Relaxed structures from a DFT study of the reaction N-H* + AlH3(NMe3) → N-AlH2(NMe3)* + H2 (first ligand exchange) on β-Si3N4(0001) with 6.0 NH2 and 6.0 NH per nm²

They can include metastable forms, forms that only their symmetry keeps from distorting, and reference structures, such as a clean host or a free molecule. Many lattices were held, and may come from another functional. Learned potentials proposed many of the starting structures, and made any amorphous part.

A slab (1 Al, 3 C, 57 H, 70 N and 45 Si atoms), relaxed in r2SCAN+rVV10 with the first 60 atoms held:
176
Lattice="13.1581 0 0 -6.5791 11.3953 0 0 0 27.5" pbc="T T F"
H 10.907 0.976 6
H 6.859 1.361 6
H 1.971 1.461 6
H 4.328 4.775 6
H 0.28 5.159 6
H 8.55 5.26 6
H -2.251 8.573 6
H 6.859 8.958 6
H 1.971 9.058 6
H 4.546 1.866 6.36
H -0.657 2.727 6.36
H 9.268 3.005 6.359
H -2.033 5.664 6.36
H 5.922 6.525 6.36
H 2.69 6.803 6.359
H 4.546 9.463 6.36
H -0.657 10.323 6.36
H -3.89 10.602 6.359
N 8.772 0 7.197
Si 10.487 0.212 7.197
Si 7.731 1.378 7.197
Si 1.52 2.207 7.197
N -0.203 2.392 7.197
N 4.609 2.426 7.197
N 8.752 2.779 7.197
N 2.193 3.798 7.197
Si 3.908 4.011 7.197
Si 1.152 5.177 7.197
Si 8.099 6.006 7.197
N -1.97 6.225 7.197
N 6.376 6.19 7.197
N 2.173 6.577 7.197
N -4.386 7.597 7.197
Si -2.672 7.809 7.197
Si 7.731 8.975 7.197
Si 1.52 9.804 7.197
N -0.203 9.989 7.197
N 4.609 10.023 7.197
N -4.406 10.375 7.197
N 4.386 0 8.649
N 10.985 1.02 8.649
N 1.97 1.372 8.649
N 6.782 1.406 8.649
Si 5.059 1.591 8.649
Si -1.152 2.42 8.649
Si 9.251 3.586 8.649
N -2.193 3.798 8.649
N 4.406 4.818 8.649
N 0.203 5.205 8.649
N 8.549 5.171 8.649
Si -1.52 5.39 8.649
Si 5.427 6.218 8.649
Si 2.672 7.384 8.649
N 4.386 7.597 8.649
N -2.173 8.617 8.649
N 1.97 8.969 8.649
N 6.782 9.003 8.649
Si 5.059 9.188 8.649
Si -1.152 10.017 8.649
Si -3.908 11.183 8.649
Si 10.491 0.2 10.095
Si 7.735 1.383 10.1
Si 1.507 2.208 10.102
N -0.218 2.392 10.093
N 4.616 2.412 10.096
N 8.76 2.788 10.098
N 2.193 3.798 10.129
Si 3.914 3.998 10.102
Si 1.162 5.19 10.1
Si 8.086 6.011 10.1
N -1.961 6.214 10.094
N 6.36 6.189 10.096
N 2.184 6.59 10.096
N -4.386 7.599 10.127
Si -2.666 7.799 10.101
Si 7.737 8.988 10.103
Si 1.505 9.804 10.101
N -0.22 9.988 10.094
N 4.622 10.012 10.099
N -4.401 10.39 10.095
N 2.194 11.393 10.118
N 10.982 1.013 11.547
N 6.791 1.399 11.55
Si 9.247 3.607 11.55
N 1.949 1.375 11.556
Si 5.075 1.585 11.557
Si -1.163 2.414 11.551
N -2.191 3.804 11.647
N 4.408 4.803 11.556
N 0.218 5.217 11.554
N 8.543 5.186 11.555
Si -1.499 5.39 11.552
Si 5.412 6.208 11.556
Si 2.666 7.405 11.559
N -2.168 8.6 11.554
N 1.953 8.975 11.552
N 6.798 9.01 11.558
Si 5.08 9.188 11.564
Si -1.163 10.006 11.557
Si -3.915 11.197 11.559
N 4.382 -0.001 11.651
N 4.387 7.602 11.654
N -0.162 2.427 12.939
N 4.572 2.455 12.941
N 8.722 2.738 12.923
N 6.417 6.207 12.939
N -2.01 6.256 12.935
N 2.165 6.533 12.941
N -0.16 10.005 12.939
N 4.591 10.07 12.948
N -4.414 10.324 12.941
Si 10.453 0.215 12.988
Si 7.712 1.362 13.021
Si 1.538 2.208 13.019
Si 3.898 4.025 13.02
Si 1.149 5.165 13.016
Si 8.111 6.017 13.01
Si -2.678 7.828 13.018
Si 7.719 8.959 13.029
Si 1.536 9.802 13.02
N 8.764 0.004 13.128
N 2.192 3.798 13.176
N -4.379 7.595 13.173
H 4.166 1.822 13.632
H -0.471 3.144 13.6
H -2.361 5.613 13.642
H 2.91 6.507 13.638
H 6.089 6.902 13.613
H -3.662 10.291 13.63
H -0.498 10.673 13.633
H 4.223 9.448 13.669
H 9.052 3.167 13.778
H 11.997 1.197 14.384
N 2.086 1.376 14.429
N 4.325 4.929 14.428
N 0.141 5.082 14.421
N -2.244 8.721 14.428
N 6.742 8.837 14.439
N 2.11 9.018 14.435
N 10.993 1.021 14.477
N 6.769 1.288 14.454
H 10.586 1.954 14.532
N 8.61 5.171 14.455
H 1.762 0.426 14.559
H 6.088 2.008 14.646
H 5.298 5.165 14.562
H -0.484 5.859 14.59
H -1.267 8.931 14.584
H 1.796 8.086 14.658
H 6.08 9.552 14.718
H 7.977 4.451 14.785
H 8.805 5.803 15.222
H 2.183 9.621 15.249
H 7.289 0.997 15.275
H 1.992 1.909 15.284
H 3.894 4.609 15.285
H 0.626 4.813 15.268
H -2.716 8.453 15.28
H 7.231 8.487 15.252
H 4.956 10.284 16.082
H 9.048 0.173 16.248
Al 10.673 0.226 16.388
H 11.364 1.513 17.096
H 3.716 8.822 17.66
H 2.146 9.635 17.826
C 3.12 9.481 18.296
H 5.707 9.912 18.424
N 3.801 10.772 18.418
H 8.607 0.446 18.719
C 5.115 10.592 19.039
H 12.201 0.162 19.082
C 9.57 0.303 19.213
H 10.081 1.266 19.268
H 2.977 9.012 19.281
H 5.022 10.18 20.055
H 2.827 11.311 20.23

A slab (1 Al, 3 C, 55 H, 70 N and 45 Si atoms), relaxed in r2SCAN+rVV10 with the first 60 atoms held:
174
Lattice="13.1581 0 0 -6.5791 11.3953 0 0 0 27.5" pbc="T T F"
H 10.907 0.976 6
H 6.859 1.361 6
H 1.971 1.461 6
H 4.328 4.775 6
H 0.28 5.159 6
H 8.55 5.26 6
H -2.251 8.573 6
H 6.859 8.958 6
H 1.971 9.058 6
H 4.546 1.866 6.36
H -0.657 2.727 6.36
H 9.269 3.005 6.359
H -2.033 5.664 6.36
H 5.922 6.525 6.36
H 2.689 6.803 6.359
H 4.546 9.463 6.36
H -0.657 10.323 6.36
H -3.89 10.602 6.359
N 8.772 0 7.197
Si 10.487 0.212 7.197
Si 7.731 1.379 7.197
Si 1.52 2.207 7.197
N -0.203 2.392 7.197
N 4.609 2.426 7.197
N 8.752 2.779 7.197
N 2.193 3.798 7.197
Si 3.908 4.011 7.197
Si 1.152 5.177 7.197
Si 8.099 6.006 7.197
N -1.97 6.225 7.197
N 6.376 6.191 7.197
N 2.173 6.577 7.197
N -4.386 7.597 7.197
Si -2.672 7.809 7.197
Si 7.731 8.975 7.197
Si 1.52 9.804 7.197
N -0.203 9.989 7.197
N 4.609 10.023 7.197
N -4.406 10.375 7.197
N 4.386 0 8.649
N 10.985 1.02 8.649
N 1.97 1.372 8.649
N 6.783 1.406 8.649
Si 5.059 1.591 8.649
Si -1.152 2.42 8.649
Si 9.251 3.586 8.649
N -2.193 3.799 8.649
N 4.406 4.818 8.649
N 0.203 5.205 8.649
N 8.549 5.171 8.649
Si -1.52 5.389 8.649
Si 5.427 6.218 8.649
Si 2.672 7.384 8.649
N 4.386 7.597 8.649
N -2.173 8.617 8.649
N 1.97 8.969 8.649
N 6.782 9.003 8.649
Si 5.059 9.188 8.649
Si -1.152 10.017 8.649
Si -3.908 11.183 8.649
N 8.772 -0.001 10.13
Si 10.493 0.2 10.102
Si 7.739 1.389 10.102
Si 1.505 2.207 10.101
N -0.219 2.392 10.094
N 4.617 2.414 10.094
N 8.761 2.792 10.094
N 2.194 3.798 10.134
Si 3.915 3.998 10.101
Si 1.16 5.189 10.1
Si 8.086 6.006 10.101
N -1.961 6.211 10.094
N 6.361 6.19 10.095
N 2.183 6.589 10.093
N -4.386 7.597 10.133
Si -2.664 7.797 10.102
Si 7.738 8.987 10.101
Si 1.506 9.803 10.104
N -0.219 9.99 10.091
N 4.618 10.008 10.095
N -4.401 10.389 10.093
N 4.384 0.003 11.638
N 10.995 0.999 11.556
N 1.949 1.374 11.555
N 6.795 1.425 11.555
Si 5.078 1.586 11.554
Si -1.164 2.406 11.555
Si 9.247 3.599 11.557
N -2.192 3.797 11.647
N 4.415 4.799 11.558
N 0.217 5.217 11.554
N 8.533 5.174 11.555
Si -1.504 5.384 11.555
Si 5.419 6.207 11.556
Si 2.665 7.403 11.553
N -2.167 8.601 11.554
N 1.947 8.97 11.558
N 6.795 9.018 11.557
Si 5.073 9.184 11.558
Si -1.163 10.009 11.551
Si -3.91 11.199 11.552
N 4.386 7.595 11.653
N -0.158 2.419 12.937
N 4.563 2.445 12.941
N 8.755 2.725 12.938
N 6.427 6.223 12.939
N -2.01 6.251 12.937
N 2.189 6.503 12.931
N -0.162 10.031 12.925
N 4.556 10.044 12.942
N -4.394 10.321 12.936
Si 10.473 0.229 13.021
Si 7.725 1.36 13.019
Si 1.534 2.202 13.019
Si 3.898 4.016 13.013
Si 1.145 5.15 13.014
Si 8.124 6.008 13.018
Si -2.67 7.826 13.02
Si 7.734 8.959 13.01
Si 1.531 9.804 13.034
N 8.772 0 13.163
N 2.195 3.79 13.188
N -4.378 7.597 13.182
H 4.137 1.809 13.617
H 9.516 2.667 13.618
H -0.505 3.091 13.622
H -2.432 5.618 13.618
H 2.965 6.429 13.59
H 6.1 6.916 13.614
H 4.105 9.415 13.608
H -3.625 10.261 13.607
H -0.507 10.693 13.62
H 1.734 7.98 14.307
N 10.904 1.125 14.43
N 6.737 1.286 14.435
N 2.098 1.367 14.423
N 4.35 4.921 14.429
N 0.145 5.09 14.421
N 8.687 5.174 14.421
N -2.234 8.726 14.426
N 6.728 8.906 14.422
N 1.994 8.958 14.444
H 1.804 0.405 14.536
H 5.342 5.118 14.507
H 6.064 9.668 14.502
H 11.884 1.327 14.575
H 6.06 2.024 14.571
H 8.395 4.216 14.557
H -0.521 5.836 14.57
H -1.257 8.94 14.577
H 10.458 0.777 15.273
H 7.251 1.088 15.285
H 2.012 1.887 15.286
H 4.006 4.488 15.279
H 0.612 4.818 15.275
H 8.657 5.708 15.279
H -2.673 8.413 15.283
H 7.258 8.79 15.278
H 4.304 7.835 15.531
H 2.344 6.556 15.956
Al 1.864 9.55 16.155
H 2.654 10.908 16.512
C 4.353 8.134 16.578
H 4.792 9.131 16.643
H 0.477 9.34 16.949
C 2.363 6.84 17.01
H 4.976 7.42 17.131
N 2.99 8.17 17.146
H 1.342 6.885 17.393
H 2.938 6.091 17.57
C 3.047 8.548 18.57
H 3.508 9.532 18.66
H 2.032 8.593 18.968
H 3.633 7.814 19.136

A slab (1 Al, 3 C, 55 H, 70 N and 45 Si atoms), relaxed in r2SCAN+rVV10 with the first 60 atoms held:
174
Lattice="13.1581 0 0 -6.5791 11.3953 0 0 0 27.5" pbc="T T F"
H 10.907 0.976 6
H 6.859 1.361 6
H 1.971 1.461 6
H 4.328 4.775 6
H 0.28 5.159 6
H 8.55 5.26 6
H -2.251 8.573 6
H 6.859 8.958 6
H 1.971 9.058 6
H 4.546 1.866 6.36
H -0.657 2.727 6.36
H 9.269 3.005 6.359
H -2.033 5.664 6.36
H 5.922 6.525 6.36
H 2.689 6.803 6.359
H 4.546 9.463 6.36
H -0.657 10.323 6.36
H -3.89 10.602 6.359
N 8.772 0 7.197
Si 10.487 0.212 7.197
Si 7.731 1.379 7.197
Si 1.52 2.207 7.197
N -0.203 2.392 7.197
N 4.609 2.426 7.197
N 8.752 2.779 7.197
N 2.193 3.798 7.197
Si 3.908 4.011 7.197
Si 1.152 5.177 7.197
Si 8.099 6.006 7.197
N -1.97 6.225 7.197
N 6.376 6.191 7.197
N 2.173 6.577 7.197
N -4.386 7.597 7.197
Si -2.672 7.809 7.197
Si 7.731 8.975 7.197
Si 1.52 9.804 7.197
N -0.203 9.989 7.197
N 4.609 10.023 7.197
N -4.406 10.375 7.197
N 4.386 0 8.649
N 10.985 1.02 8.649
N 1.97 1.372 8.649
N 6.783 1.406 8.649
Si 5.059 1.591 8.649
Si -1.152 2.42 8.649
Si 9.251 3.586 8.649
N -2.193 3.799 8.649
N 4.406 4.818 8.649
N 0.203 5.205 8.649
N 8.549 5.171 8.649
Si -1.52 5.389 8.649
Si 5.427 6.218 8.649
Si 2.672 7.384 8.649
N 4.386 7.597 8.649
N -2.173 8.617 8.649
N 1.97 8.969 8.649
N 6.782 9.003 8.649
Si 5.059 9.188 8.649
Si -1.152 10.017 8.649
Si -3.908 11.183 8.649
N 8.773 0 10.128
Si 10.495 0.2 10.104
Si 7.739 1.389 10.102
Si 1.505 2.208 10.101
N -0.219 2.394 10.093
N 4.616 2.413 10.094
N 8.761 2.793 10.095
N 2.193 3.799 10.134
Si 3.914 3.998 10.101
Si 1.159 5.19 10.101
Si 8.086 6.006 10.1
N -1.962 6.212 10.094
N 6.362 6.189 10.093
N 2.18 6.59 10.094
N -4.385 7.597 10.133
Si -2.665 7.798 10.101
Si 7.738 8.988 10.102
Si 1.506 9.805 10.102
N -0.219 9.99 10.094
N 4.617 10.01 10.091
N -4.399 10.39 10.095
N 4.386 0.002 11.648
N 10.996 0.999 11.558
N 1.952 1.378 11.556
N 6.796 1.425 11.556
Si 5.078 1.588 11.556
Si -1.164 2.405 11.553
Si 9.247 3.599 11.557
N 4.415 4.8 11.555
N 0.215 5.222 11.558
N 8.531 5.174 11.556
Si -1.506 5.387 11.555
Si 5.415 6.208 11.551
Si 2.667 7.402 11.554
N 4.385 7.594 11.639
N -2.167 8.601 11.555
N 1.948 8.97 11.555
N 6.794 9.017 11.554
Si 5.073 9.182 11.551
Si -1.161 10.007 11.557
Si -3.911 11.2 11.556
N -2.192 3.799 11.652
N -0.149 2.442 12.932
N 4.564 2.453 12.938
N 8.761 2.722 12.942
N 6.419 6.227 12.935
N -2.025 6.251 12.938
N 2.18 6.527 12.94
N -0.157 10.018 12.938
N 4.554 10.039 12.925
N -4.408 10.328 12.938
Si 10.481 0.223 13.034
Si 7.725 1.358 13.021
Si 1.545 2.216 13.016
Si 3.905 4.026 13.018
Si 1.152 5.166 13.014
Si 8.112 6.018 13.009
Si -2.685 7.83 13.017
Si 7.717 8.968 13.02
Si 1.539 9.808 13.018
N 8.773 0 13.162
N 2.2 3.804 13.187
N -4.389 7.603 13.182
H 4.156 1.817 13.624
H 9.532 2.645 13.607
H -0.475 3.148 13.594
H -2.465 5.621 13.611
H 2.943 6.478 13.617
H 6.085 6.922 13.606
H 4.155 9.407 13.621
H -3.65 10.281 13.621
H -0.488 10.706 13.618
H 11.959 1.306 14.317
N 10.98 1.047 14.447
N 6.737 1.285 14.433
N 2.094 1.382 14.425
N 4.347 4.931 14.424
N 0.143 5.108 14.43
N 8.659 5.17 14.421
N -2.241 8.732 14.42
N 6.718 8.892 14.426
N 2.096 8.989 14.434
H 8.328 4.215 14.497
H 5.326 5.154 14.539
H -0.532 5.863 14.496
H -1.265 8.96 14.55
H 1.779 0.432 14.572
H 6.072 2.031 14.584
H 1.796 8.034 14.571
H 6.046 9.633 14.579
H 7.26 1.059 15.273
H 2.081 1.924 15.278
H 3.938 4.594 15.285
H 0.693 5.052 15.281
H 8.493 5.686 15.278
H -2.682 8.44 15.28
H 7.21 8.668 15.282
H 2.011 9.534 15.284
H 10.637 3.613 15.591
H -0.392 2.674 16.013
Al 10.528 0.606 16.149
H 8.955 0.54 16.49
C 10.337 3.455 16.626
H 9.263 3.262 16.661
H 4.865 10.941 16.946
C -0.648 2.503 17.06
N 11.054 2.287 17.176
H 10.569 4.353 17.213
H -0.126 1.617 17.426
H -0.348 3.38 17.648
C 10.691 2.093 18.591
H 9.614 1.938 18.664
H 11.205 1.209 18.973
H 10.977 2.972 19.183

A slab (1 Al, 3 C, 55 H, 70 N and 45 Si atoms), relaxed in r2SCAN+rVV10 with the first 60 atoms held:
174
Lattice="13.1581 0 0 -6.5791 11.3953 0 0 0 27.5" pbc="T T F"
H 10.907 0.976 6
H 6.859 1.361 6
H 1.971 1.461 6
H 4.328 4.775 6
H 0.28 5.159 6
H 8.55 5.26 6
H -2.251 8.573 6
H 6.859 8.958 6
H 1.971 9.058 6
H 4.546 1.866 6.36
H -0.657 2.727 6.36
H 9.269 3.005 6.359
H -2.033 5.664 6.36
H 5.922 6.525 6.36
H 2.689 6.803 6.359
H 4.546 9.463 6.36
H -0.657 10.323 6.36
H -3.89 10.602 6.359
N 8.772 0 7.197
Si 10.487 0.212 7.197
Si 7.731 1.379 7.197
Si 1.52 2.207 7.197
N -0.203 2.392 7.197
N 4.609 2.426 7.197
N 8.752 2.779 7.197
N 2.193 3.798 7.197
Si 3.908 4.011 7.197
Si 1.152 5.177 7.197
Si 8.099 6.006 7.197
N -1.97 6.225 7.197
N 6.376 6.191 7.197
N 2.173 6.577 7.197
N -4.386 7.597 7.197
Si -2.672 7.809 7.197
Si 7.731 8.975 7.197
Si 1.52 9.804 7.197
N -0.203 9.989 7.197
N 4.609 10.023 7.197
N -4.406 10.375 7.197
N 4.386 0 8.649
N 10.985 1.02 8.649
N 1.97 1.372 8.649
N 6.783 1.406 8.649
Si 5.059 1.591 8.649
Si -1.152 2.42 8.649
Si 9.251 3.586 8.649
N -2.193 3.799 8.649
N 4.406 4.818 8.649
N 0.203 5.205 8.649
N 8.549 5.171 8.649
Si -1.52 5.389 8.649
Si 5.427 6.218 8.649
Si 2.672 7.384 8.649
N 4.386 7.597 8.649
N -2.173 8.617 8.649
N 1.97 8.969 8.649
N 6.782 9.003 8.649
Si 5.059 9.188 8.649
Si -1.152 10.017 8.649
Si -3.908 11.183 8.649
Si 10.492 0.2 10.101
Si 7.739 1.389 10.103
Si 1.506 2.207 10.101
N -0.219 2.393 10.093
N 4.618 2.413 10.095
N 8.76 2.792 10.094
N 2.193 3.799 10.135
Si 3.915 3.998 10.101
Si 1.16 5.19 10.101
Si 8.086 6.006 10.101
N -1.961 6.211 10.094
N 6.361 6.19 10.094
N 2.183 6.589 10.093
N -4.386 7.596 10.134
Si -2.664 7.797 10.101
Si 7.738 8.987 10.102
Si 1.505 9.803 10.104
N -0.22 9.989 10.091
N 4.619 10.01 10.094
N -4.4 10.389 10.093
N 2.193 11.393 10.133
N 4.384 0 11.641
N 10.99 1.002 11.554
N 1.951 1.374 11.555
N 6.798 1.42 11.557
Si 5.08 1.584 11.555
Si -1.165 2.407 11.553
Si 9.244 3.598 11.558
N 10.964 3.798 11.648
N 4.415 4.8 11.557
N 0.216 5.223 11.557
N 8.531 5.174 11.556
Si -1.506 5.385 11.556
Si 5.418 6.208 11.554
Si 2.668 7.404 11.552
N 4.388 7.597 11.648
N -2.166 8.6 11.555
N 1.945 8.969 11.556
N 6.795 9.016 11.556
Si 5.075 9.186 11.556
Si -1.162 10.008 11.552
Si -3.912 11.197 11.554
N -0.155 2.425 12.931
N 4.562 2.445 12.936
N 8.751 2.724 12.94
N -2.021 6.248 12.94
N 6.421 6.223 12.94
N 2.199 6.502 12.934
N -0.161 10.03 12.928
N 4.562 10.051 12.936
N -4.404 10.322 12.938
Si 10.476 0.231 13.02
Si 7.721 1.36 13.029
Si 1.537 2.204 13.017
Si 3.901 4.015 13.012
Si 1.15 5.152 13.013
Si 8.117 6.009 13.017
Si -2.68 7.825 13.017
Si 7.722 8.962 13.02
Si 1.532 9.799 13.034
N 2.197 3.792 13.187
N -4.385 7.598 13.185
N 2.194 11.394 13.19
H 4.151 1.81 13.621
H 9.512 2.669 13.62
H -0.5 3.096 13.617
H -2.467 5.615 13.606
H 2.991 6.406 13.573
H 6.094 6.923 13.609
H 4.153 9.417 13.622
H -3.642 10.273 13.616
H -0.495 10.716 13.607
H 1.871 7.963 14.313
N 10.926 1.145 14.415
N 6.723 1.281 14.427
N 2.092 1.369 14.426
N 4.351 4.915 14.428
N 0.144 5.095 14.416
N 8.681 5.174 14.422
N -2.23 8.728 14.421
N 6.719 8.882 14.427
N 2.012 8.963 14.436
H 1.78 0.414 14.544
H 11.915 1.33 14.523
H 8.383 4.215 14.547
H 5.339 5.132 14.503
H -0.57 5.802 14.524
H -1.255 8.974 14.532
H 6.061 2.021 14.606
H 6.039 9.615 14.579
H 10.534 0.791 15.28
H 7.158 0.923 15.269
H 1.996 1.897 15.284
H 4.016 4.478 15.28
H 0.6 4.856 15.285
H 8.607 5.703 15.281
H -2.651 8.417 15.286
H 7.215 8.659 15.28
H 2.523 6.633 15.863
H 0.298 7.497 16.104
Al 2.367 9.685 16.054
H 3.911 9.934 16.452
H 1.365 10.798 16.651
C 2.787 6.955 16.87
H 3.835 7.258 16.872
C 0.516 7.744 17.144
N 1.945 8.103 17.268
H -0.092 8.6 17.443
H 2.641 6.119 17.567
H 0.283 6.884 17.785
C 2.248 8.481 18.661
H 3.302 8.755 18.731
H 1.638 9.341 18.94
H 2.039 7.644 19.338

A slab (1 Al, 3 C, 55 H, 70 N and 45 Si atoms), relaxed in r2SCAN+rVV10 with the first 60 atoms held:
174
Lattice="13.1581 0 0 -6.5791 11.3953 0 0 0 27.5" pbc="T T F"
H 10.907 0.976 6
H 6.859 1.361 6
H 1.971 1.461 6
H 4.328 4.775 6
H 0.28 5.159 6
H 8.55 5.26 6
H -2.251 8.573 6
H 6.859 8.958 6
H 1.971 9.058 6
H 4.546 1.866 6.36
H -0.657 2.727 6.36
H 9.268 3.005 6.359
H -2.033 5.664 6.36
H 5.922 6.525 6.36
H 2.69 6.803 6.359
H 4.546 9.463 6.36
H -0.657 10.323 6.36
H -3.89 10.602 6.359
N 8.772 0 7.197
Si 10.487 0.212 7.197
Si 7.731 1.378 7.197
Si 1.52 2.207 7.197
N -0.203 2.392 7.197
N 4.609 2.426 7.197
N 8.752 2.779 7.197
N 2.193 3.798 7.197
Si 3.908 4.011 7.197
Si 1.152 5.177 7.197
Si 8.099 6.006 7.197
N -1.97 6.225 7.197
N 6.376 6.19 7.197
N 2.173 6.577 7.197
N -4.386 7.597 7.197
Si -2.672 7.809 7.197
Si 7.731 8.975 7.197
Si 1.52 9.804 7.197
N -0.203 9.989 7.197
N 4.609 10.023 7.197
N -4.406 10.375 7.197
N 4.386 0 8.649
N 10.985 1.02 8.649
N 1.97 1.372 8.649
N 6.782 1.406 8.649
Si 5.059 1.591 8.649
Si -1.152 2.42 8.649
Si 9.251 3.586 8.649
N -2.193 3.798 8.649
N 4.406 4.818 8.649
N 0.203 5.205 8.649
N 8.549 5.171 8.649
Si -1.52 5.39 8.649
Si 5.427 6.218 8.649
Si 2.672 7.384 8.649
N 4.386 7.597 8.649
N -2.173 8.617 8.649
N 1.97 8.969 8.649
N 6.782 9.003 8.649
Si 5.059 9.188 8.649
Si -1.152 10.017 8.649
Si -3.908 11.183 8.649
N 8.773 0 10.128
Si 10.495 0.201 10.104
Si 7.739 1.389 10.102
Si 1.505 2.209 10.101
N -0.219 2.394 10.093
N 4.616 2.413 10.095
N 8.761 2.793 10.095
N 2.192 3.799 10.135
Si 3.914 3.998 10.101
Si 1.159 5.19 10.101
Si 8.085 6.007 10.1
N -1.962 6.212 10.095
N 6.361 6.188 10.093
N 2.18 6.59 10.094
N -4.386 7.597 10.132
Si -2.665 7.799 10.102
Si 7.738 8.988 10.102
Si 1.506 9.806 10.102
N -0.219 9.99 10.094
N 4.617 10.01 10.091
N -4.399 10.39 10.095
N 4.387 0.002 11.649
N 10.996 0.999 11.557
N 1.953 1.379 11.556
N 6.796 1.425 11.556
Si 5.078 1.588 11.557
Si -1.165 2.405 11.553
Si 9.247 3.6 11.557
N 4.413 4.8 11.556
N 0.215 5.222 11.558
N 8.531 5.174 11.556
Si -1.506 5.387 11.556
Si 5.414 6.207 11.552
Si 2.666 7.403 11.554
N 4.385 7.594 11.639
N -2.168 8.601 11.556
N 1.948 8.971 11.555
N 6.794 9.016 11.554
Si 5.072 9.182 11.551
Si -1.161 10.007 11.557
Si -3.911 11.2 11.556
N -2.192 3.799 11.654
N -0.148 2.443 12.931
N 4.566 2.454 12.939
N 8.76 2.723 12.943
N 6.418 6.226 12.935
N -2.023 6.253 12.939
N 2.178 6.529 12.941
N -0.157 10.016 12.939
N 4.554 10.038 12.924
N -4.409 10.328 12.939
Si 10.482 0.221 13.033
Si 7.725 1.359 13.021
Si 1.546 2.216 13.015
Si 3.905 4.027 13.019
Si 1.151 5.167 13.014
Si 8.111 6.017 13.009
Si -2.685 7.83 13.018
Si 7.717 8.968 13.02
Si 1.54 9.809 13.019
N 8.773 0 13.16
N 2.199 3.805 13.188
N -4.39 7.603 13.181
H 4.16 1.818 13.626
H 9.53 2.648 13.608
H -0.474 3.151 13.591
H -2.456 5.622 13.615
H 2.939 6.482 13.62
H 6.083 6.919 13.608
H 4.158 9.406 13.621
H -3.653 10.283 13.622
H -0.49 10.701 13.62
H 11.962 1.306 14.309
N 10.984 1.042 14.445
N 6.739 1.284 14.434
N 2.095 1.381 14.425
N 4.345 4.932 14.425
N 0.143 5.107 14.43
N 8.657 5.174 14.423
N -2.244 8.731 14.423
N 6.719 8.893 14.428
N 2.098 8.995 14.437
H 8.321 4.221 14.509
H 5.325 5.151 14.546
H -0.52 5.87 14.513
H 1.775 0.433 14.573
H 6.077 2.031 14.591
H 1.792 8.043 14.584
H -1.267 8.952 14.558
H 6.053 9.637 14.585
H 7.259 1.048 15.273
H 2.078 1.924 15.278
H 3.929 4.599 15.285
H 0.69 5.02 15.279
H 8.496 5.697 15.276
H -2.687 8.43 15.281
H 7.213 8.665 15.281
H 2.021 9.548 15.283
H 10.64 3.589 15.549
H -0.384 2.685 15.971
Al 10.552 0.599 16.15
H 8.982 0.504 16.497
H 9.277 3.253 16.639
C 10.35 3.449 16.59
H 4.913 10.951 16.942
C -0.627 2.51 17.02
N 11.077 2.292 17.152
H 10.585 4.358 17.158
H -0.099 1.624 17.377
H -0.322 3.386 17.607
C 10.727 2.115 18.573
H 9.652 1.955 18.66
H 11.249 1.238 18.961
H 11.015 3.002 19.151
